We ran hybrid DFT (HSE06) on interstitial lanthanum (Laᵢ) diffusion in rutile SnO₂ (+3 charge state) (remark: The lowest form's or the saddle's largest moves, in the smaller cell and then in HSE06, add up to over 0.8 Å, so HSE06's value is less sure) and found that its migration barrier in all three dimensions is 2.23 eV.
We ran RPA+ on HSE06's orbitals on interstitial hydrogen (Hᵢ) diffusion in zinc-blende BAs (-1 charge state) (remark: this method missed its lab check) and found that its migration energy for three-dimensional diffusion is 1.11 eV.
When vacancy-assisted diffusion of substitutional magnesium on lanthanum sites in hexagonal La₂O₃ (-4 charge state) is calculated with RPA+ on r2SCAN's orbitals (remark: The guest and the vacancy have formal charges of one sign, so they may repel, and be kept together only by the definition; this method missed its lab check), the energy barrier for diffusion within the (0 0 1) plane is 1.53 eV.
We ran HSE06 on a learned potential's paths on zinc diffusion via vacancies in ZnIn₂SnO₆ (space group No. 146) (ion charge: 2, path: the easiest) and found that its migration barrier Em is 3.36 eV.
When interstitial lithium (Liᵢ) diffusion in GaAs (+1 charge state) is calculated with RPA+ on r2SCAN's orbitals, the migration energy for three-dimensional diffusion is 0.54 eV.
When H migration by the interstitial mechanism in LaAlO3 (rhombohedral, charge +1) is calculated with CCSD(T) embedded in RPA+ (remark: this method missed its lab check), the migration energy for three-dimensional diffusion is 0.23 eV.
When interstitial hafnium (Hfᵢ) diffusion in ZnSe (+2 charge state) is calculated with RPA+ on HSE06's orbitals (remark: this method missed its lab check), the migration energy for three-dimensional diffusion is 0.66 eV.
We ran DFT (r2SCAN) on Sb migration by the interstitial mechanism in SiGe (space group F-43m) (ordered zinc-blende, charge +1) (remark: In r2SCAN a form with the displaced host atom further from the guest, or the host further rearranged, lies up to 0.2 eV below the lowest compact form; In r2SCAN the search met a form with two or more host atoms on other elements' sites, 1.3 eV under the path's top) and found that its migration barrier in all three dimensions is 0.99 eV.
When interstitial silicon (Siᵢ) diffusion in bixbyite Y₂O₃ (neutral) is calculated with RPA+ on HSE06's orbitals (remark: this method missed its lab check), the migration energy for three-dimensional diffusion is 1.51 eV.
When interstitial calcium (Caᵢ) diffusion in corundum Al₂O₃ (+2 charge state) is calculated with RPA+ on HSE06's orbitals (remark: r2SCAN's value in the smaller cell, where this and the later corrections are taken, differs from the larger cell's by 0.29 eV; this method missed its lab check), the migration energy for three-dimensional diffusion is 3.30 eV.
When Cu migration by the vacancy mechanism in Ba2CuZnO2Se2 (space group P3m1) (path: the easiest) is calculated with r2SCAN on a learned potential's paths, the migration barrier Em is 0.89 eV.
We ran r2SCAN+rVV10 on a learned potential's paths on Mg migration by the vacancy mechanism in wurtzite MgSe (space group P63mc) (charge: 2, path: the easiest) and found that its migration barrier Em is 0.76 eV.
When interstitial zinc (Znᵢ) diffusion in GaSb (neutral) is calculated with hybrid DFT (HSE06) (remark: At the lowest form or the saddle a carrier is only weakly bound, and spreads over much of the supercell), the migration barrier in all three dimensions is 1.57 eV.
When interstitial bromine (Brᵢ) diffusion in GaP (-1 charge state) is calculated with RPA+ on HSE06's orbitals (remark: The lowest form's or the saddle's largest moves, in the smaller cell and then in HSE06, add up to over 0.8 Å, so HSE06's value is less sure; In earlier runs, with structures that HSE06 relaxed itself, its barrier was 1.02 eV, so r2SCAN's may not suit this or the later methods; not checked against measurements), the migration energy for three-dimensional diffusion is 1.18 eV.
When C migration by the interstitial mechanism in TiO2 (rutile, charge +4) is calculated with DFT (r2SCAN) (remark: this method missed its lab check), the diffusion barrier along [0 0 1] is 0.85 eV.
We ran hybrid DFT (HSE06) on vacancy-assisted diffusion of substitutional nitrogen on sulfur sites in zinc-blende ZnS (+1 charge state) and found that its migration barrier in all three dimensions is 2.86 eV and its highest TS energy among impurity hops is 2.86 eV.
We ran DFT (r2SCAN) on S migration by the interstitial mechanism in BN (hexagonal, charge -2) (remark: this method missed its lab check) and found that its energy barrier for diffusion within the (0 0 1) plane is 0.91 eV.
We ran DFT (r2SCAN) on vacancy-assisted diffusion of substitutional indium on hafnium sites in polar orthorhombic HfO₂ (-5 charge state) (remark: The guest and the vacancy have formal charges of one sign, so they may repel, and be kept together only by the definition; The r2SCAN search in 96 sites also met a path whose top is at only about 2.2 eV) and found that its migration energy barrier Em parallel to the (0 1 0) plane is 2.73 eV, its highest TS energy among impurity hops is 2.58 eV and its upper limit of the migration energy for three-dimensional diffusion is 3.95 eV.
We ran DFT (r2SCAN) on interstitial hydrogen (Hᵢ) diffusion in AlAs (-1 charge state) and found that its migration energy for three-dimensional diffusion is 1.33 eV.
When Co migration by the interstitial mechanism in HfZrO4 (space group Pc) (ordered ferroelectric, charge 0, unpaired electrons: 1) is calculated with DFT (r2SCAN), the migration energy barrier along the [1 0 0] direction is 1.64 eV, the upper limit of the migration energy within the (0 1 0) plane is 1.99 eV and the upper limit of the migration energy for three-dimensional diffusion is 2.99 eV.
We ran r2SCAN on a learned potential's paths on gallium diffusion via vacancies in Ga₄As₃P (space group No. 215) (ion charge: 3, path: the easiest) and found that its migration barrier Em is 1.92 eV.
When vacancy-assisted diffusion of substitutional nitrogen on selenium sites in bulk 2H-WSe₂ (+1 charge state) is calculated with hybrid DFT (HSE06), the migration energy barrier Em parallel to the (0 0 1) plane is 3.57 eV and the highest TS energy among impurity hops is 3.57 eV.
When interstitial sulfur (Sᵢ) diffusion in α-quartz GeO₂ (neutral) is calculated with DFT (r2SCAN) (remark: this method missed its lab check), the diffusion barrier along [0 0 1] is 1.01 eV.
When interstitial aluminum (Alᵢ) diffusion in 4H-SiC (+3 charge state) is calculated with hybrid DFT (HSE06) (remark: this method missed its lab check), the energy barrier for diffusion within the (0 0 1) plane is 2.42 eV.